DFT results

## C interstitial near the nitrided SiO$_2$–4H-SiC(11$\bar{2}$0) interface, depth 0.9 Å in 4H-SiC (interface 2), coordination 1C+2Si for q = +2, 4Si for q = -2
TASK results
remark: one site in one model; the defect moves or rebonds away from this site; its depth differs with its charge; the same calculation in HSE06 missed its lab check
effective correlation energy U for defect charge q = +1: 1.37 eV